First-principles data

When Al substituting for Fe in FeCo8Ni (Pm) (1 in 4) is calculated with r2SCAN meta-GGA, the substitution energy E_sub is -0.7 eV.

When Nb substituting for Rh in PdRhSe3 (R-3) (1 in 6) is calculated with HSE06 hybrid DFT, the DOS within ~0.4 eV of E_F is 0.434 states/eV per atom.